Simulation summary

- dissociation of adsorbed Ta(CH₃)₂Cl into Ta(CH₃)₂* and Cl* on Si-terminated TaSi₂(10-12): RPBE//rev-vdW-DF2 (remark: the surface itself rearranges) activation barrier from the adsorbed reactant 0.55 eV
- amorphous hydrogenated silicon with 10 at.% hydrogen content (simulated as H₁₂Si₁₀₈), reaction Si-H + HF → Si-F + H2 of one molecule with one Si-H bond, at one 1.49 Å bond picked for a low transition state, with the attacked Si bonded to H at 1.49, H at 1.49, Si at 2.30 and Si at 2.30 Å, and the leaving H to Si at 1.49 Å, the 2nd of 2 such: rev-vdW-DF2 on r²SCAN+rVV10 geometries (remark: barely checked against measurements; a learned potential made the glass; other bonds change too; some cells of the glass have a lower form; probably about 0.2 eV too low, to judge by coupled cluster on molecules; the highest of 2 saddles) transition-state energy (relative to the free gas and the empty glass) 1.01 eV
- gas-phase dissociation InMe2Br → InMe2 + Br: B2GP-PLYP-D3(BJ)//ωB97X-D3(BJ) (remark: not checked against measurements) bond dissociation energy at 0 K 3.81 eV
- ruthenium (P6₃/mmc), in compression along [2-1-10], other stresses relaxed: DFT (r2SCAN) (remark: past the first instability in r2SCAN) strain energy (at 18% compressive strain) 1086.3 meV/atom
- substitutional Sc at the Mo site 1.1 Å below the Si-terminated (112) surface of tetragonal MoSi₂: rev-vdW-DF2 height of Sc above the clean surface's top atoms -0.69 Å, displacement of Sc from the lattice site 0.46 Å, distance from Sc to the nearest Si 2.64 Å, Bader charge of Sc 1.30 e, largest displacement of a host atom 0.48 Å
- zinc-blende InAs (F-43m), F on As's site, charge +2, F relaxed off the site: DFT-PBEsol distance from F to In (the 2 nearest In among the neighbors of F and of its starting site) 2.24 Å, distance from F to In (the 3rd to 4th nearest In among the neighbors of F and of its starting site) 3.71 Å
- the aqueous cleavage of the Ge-Ge bond of Ge(OGeH3)3-GeH3 (a cluster model of germanium under its native oxide) by water, 3 further explicit waters, in pure water, associative path: ωB97M-V/SMD//B3LYP-D4 (remark: this method missed its lab check) electronic energy of the reactant complex relative to the separated reactants -44.1 kJ/mol, electronic energy of the first transition state relative to the separated reactants (Ge-O forms and 2 H transfers) 36.3 kJ/mol, electronic energy of the first intermediate relative to the separated reactants (adduct) 31.6 kJ/mol, electronic energy of the second transition state relative to the separated reactants (Ge-Ge breaks) 99.6 kJ/mol, electronic energy of the second intermediate relative to the separated reactants (with the bond broken and a new group on the center) 89.3 kJ/mol, electronic energy of the third transition state relative to the separated reactants (2 H transfers) 111.4 kJ/mol
- reaction Ti(N(CH3)2)(NH)* → Ti(N(CH3)2)N* + H* on N/Ti-terminated TiN(100): harmonic transition-state theory on RPBE//rev-vdW-DF2 (remark: the barrier may be too low, as DFT didn't follow the whole path) log10 of the forward rate constant in s⁻¹ (200 °C) 2.9, log10 of the forward rate constant in s⁻¹ (300 °C) 4.6, log10 of the forward rate constant in s⁻¹ (400 °C) 5.8, log10 of the backward rate constant in s⁻¹ (300 °C, per site at unit coverages) 12.0